Within r2SCAN+U, Mn₂Ta₂O₉ in No. 1 is found to have a volume of 11.0 Å³/atom.
Within r2SCAN, Np₂Ir₃In in No. 194 is found to have an energy of formation of -0.63 eV/atom.
Within RPBE, Ta₅WTe₂ in No. 99 (compare: mixture) is found to have a band gap in RPBE of 0.00 eV.
Mn₄Rh in No. 87 was studied in PBE, where its largest atomic moment equals 2.38 μB, its magnetisation equals 0.00 T, its size of the spin polarisation at Fermi level equals 0.0 % and its lead of parallel spins over the best other order equals -180 meV per magnetic atom.